Simulation summary

initially clean Cu(111) with 6.1 O atoms added per nm², recoil ejection of CuO from the surface, CuO with its shared ligands kicked outward normal to the surface, its Cu bonded to 9 surface Cu atoms and its O atoms making 2 bonds to surface Cu, Cu 1.13 Å under the uppermost atom, 0.66 nm², 0 K, one run at 7.654 eV recoil by r2SCAN molecular dynamics => CuO center-of-mass kinetic energy along the surface normal at 125.3 fs 0.95 eV, CuO center-of-mass kinetic energy along the surface normal at 165.8 fs 0.38 eV